the (111) surface of polar orthorhombic (Pca21) HfO2, polar axis c, with water at a chemical potential of -1.5 eV from a free molecule's energy at 0 K, lowest termination found, mean of both sides, with OH⁻ added on the polarization's positive face and H⁺ added on its negative one by r2SCAN+rVV10 (remark: not checked against measurements) => water coverage 1.1 H2O per nm²